Calculated properties

Formula & Space group & Functional & Remark & Density of states N(E) averaged over approximately E$_{F}$ ± 0.2 eV [states/eV per atom] & Spin polarization near the Fermi level [%] & Largest on-site spin moment [μB] \\
\hline
Mn2Te & Cmcm & rVV10 & not the ground state; doubtful & 0.706 & 17.48 & 2.907 \\